formula  space group  system  functional  remark  result
Al2InP3  #146  Pb at the Al position (site 1 of 2), substituted fraction x = 1/16  HSE  -  unit cell dimension a 6.887 angstrom; unit-cell parameter c 19.71 angstrom; avg. dopant–NN distance (4 neighbors) 2.658 angstrom; volume change per atom 1.788 %
ordered ZnSe0.25Te0.75  #25  neutral Te-site vacancy (site 1 of 2), 32 atoms per supercell  WC  -  theoretical width of the largest electronic gap close to E_F 1.269 eV; theoretical occupied-unoccupied gap 1.269 eV
Ir2W3NbTa4  #38  -  HSE  -  E_f -0.32 eV per atom
FeUBa3Se6  #167  Al at the Fe position, substituted fraction x = 1/4  GGA-PBEsol  not the ground state  density of electronic states g(E) within roughly 0.4 eV on either side of the Fermi level 0.823 states/eV per atom; spin polarization near E_F 49.03 %; total spin moment m_s of the cell 17.25 μB; highest spin magnetic moment among all atomic sites 2.927 μB
Ba3Au2Ge4  C2/m  -  PET-OMat-S (machine-learned potential)  -  V/N 28.8 Å3/atom
Cu4ScLa  #191  -  PET-OMAD-S (machine-learned potential)  doubtful: it relaxed to a cell whose proportions differ from the given one's by over 8%  wavenumber of the lowest-lying optical phonon at the Brillouin zone centre (negative if imaginary) 52.10 cm-1
CrTi2HfC4 (010) surface  #12  film thickness 7.7 Å  GGA-PBEsol  -  net magnetic moment μ 0.00 μB/atom
beta-Nb2C  P-31m  Bi substituting for Nb, 1 in 18  GGA-PBEsol  -  density of electronic states g(E) within roughly 0.4 eV on either side of the Fermi level 0.491 states/eV per atom
VWMoMn  F-43m  Sb substituting for V, 1 in 8  GGA-PBEsol  doubtful: the moment doesn't fit the electron count, so bands are partly filled on this k-mesh  theoretical occupied-unoccupied gap 0.000 eV
Co5NiGa6  Cmmm  (010) surface, 6.0 Å film  WC  doubtful: it includes the strain energy of another functional's geometry  surface energy σ 1.68 J m-2
LaP5  #11  Ba at the La position, dopant: Ba, 25%  optB88-vdW  doubtful: the result may owe much to the strain of another method's geometry  theoretical occupied-unoccupied gap 0.000 eV
Mg2Ge  #129  Pb at the Mg position (12-fold site), substituted fraction x = 1/16  HISS  -  density of electronic states g(E) within roughly 0.4 eV on either side of the Fermi level 0.191 states/eV per atom
HgCdMgS3 (010) surface  #44  film thickness 6.2 Å  r²SCAN  -  ionisation energy 5.94 eV
MoTiS4  #8  two-dimensional (2D) nanosheet, layer number N = 1  r²SCAN+D3(BJ)  -  ionisation energy 6.38 eV
Ba2TlNbO6  R-3  neutral H interstitial, 30-atom cell, from the pure elements  MACE-MPA-0 (machine-learned potential)  -  defect formation enthalpy ΔH_f 0.24 eV
VAgBaTe3 (010) surface  #11  film thickness 8.5 Å  HSE  -  theoretical band-gap energy 0.80 eV
Al2Ga2InN5 (110) surface  #107  film thickness 4.3 Å  HSE  -  theoretical min. direct gap 2.164 eV
InAl5As6  C2  neutral As vacancy (next to 4 Al), 48-atom cell, from the pure elements  r²SCAN  -  defect formation enthalpy ΔH_f 4.57 eV
BaH4O2Br2 (001) surface  #15  film thickness 11.4 Å  MACE-MPA-0+D3(BJ) (machine-learned potential)  -  surface energy σ 0.35 J m-2
scheelite-type ScVO4  I41/a  Se substituting for V, 1 in 8  MS0  -  total spin moment m_s of the cell 0.999 μB; highest spin magnetic moment among all atomic sites 0.934 μB
InB4Sb5 (100) surface  #44  film thickness 7.5 Å  r²SCAN  -  surface energy σ 0.76 J m-2
scheelite-type VLuO4 (101) surface  -  film thickness 9.0 Å  r²SCAN  -  ionisation energy 6.42 eV
AlFe3  #225  -  PBEsol+DMFT  -  highest long-lived on-site d-electron moment in the paramagnetic (PM) phase 2.292 μB; max. d-shell μ_inst 2.594 μB
Ni2Co7  #162  neutral Co-site vacancy (next to 6 Co and 6 Ni), 27 atoms per supercell  r²SCAN  -  density of electronic states g(E) within roughly 0.4 eV on either side of the Fermi level 0.988 states/eV per atom; spin polarization near E_F -69.48 %; total spin moment m_s of the cell 41.2 μB; highest spin magnetic moment among all atomic sites 2.003 μB
TlCsTeSe2 (010) surface  #12  film thickness 8.1 Å  MS1  doubtful: it includes the strain energy of another functional's geometry  surface energy σ 0.23 J m-2
SnPbSSe  #10  Ga at the Pb position (next to 4 S and 2 Se), substituted fraction x = 1/8  vdW-DF3-opt2  doubtful: it includes the strain energy of another functional's geometry  ΔE_sub 0.62 eV
NiPd5 (10-10) surface  #155  film thickness 8.1 Å  GGA-PBEsol  -  net magnetic moment μ 0.46 μB/atom
Ni2PdIrSi2  #99  -  HSE  -  density of electronic states g(E) within roughly 0.4 eV on either side of the Fermi level 0.244 states/eV per atom
NiTi2 (010) surface  #63  film thickness 8.6 Å  r²SCAN  -  surface energy σ 2.35 J m-2
PdMgSrBa (11-20) surface  #160  film thickness 9.1 Å  TASK  -  density of electronic states g(E) within roughly 0.2 eV on either side of the Fermi level 0.574 states/eV per atom
AgRuSc4  #123  -  OFR2  -  density of electronic states g(E) within roughly 0.4 eV on either side of the Fermi level 1.157 states/eV per atom
W2ZrO8  #15  -  MS0  doubtful: it includes the strain energy of another functional's geometry  E_f -2.54 eV per atom